Computed values

Q: What does r2SCAN give for SiSn (Pmma, no. 51) (at 2 GPa)?
A: The atomic volume is 26.2 Å³/atom.

Task: estimate the SCAN result for AlCdAsSe (R3m, no. 160) (-1% biaxial strain in the (0001) plane).
Answer: atomic volume 25.0 Å³/atom

Q: What does PBEsol give for HgZnTe₂ (P3m1, no. 156) (+1.5% biaxial strain in the (11-20) plane)?
A: The atomic volume is 31.7 Å³/atom.

Task: estimate the r2SCAN result for SnZr₄C₂Sb (P-6m2, no. 187).
Answer: atomic volume 18.1 Å³/atom